Computed values

Task: estimate the r2SCAN on HSE06 geometries result for the (Fe(Ga)–Sn(Ga)) defect complex in hexagonal GaN (charge 0, spin 2, about Cs symmetry, nucleus: Ga with 4 N at 1.90 to 1.97 Å, 3.2 Å from the atom with the most spin, mean of 2 alike).
Answer: ⁶⁹Ga nuclear quadrupole coupling eQV_zz/h -11.3 MHz and local spin population from Voronoi analysis 0.008 electrons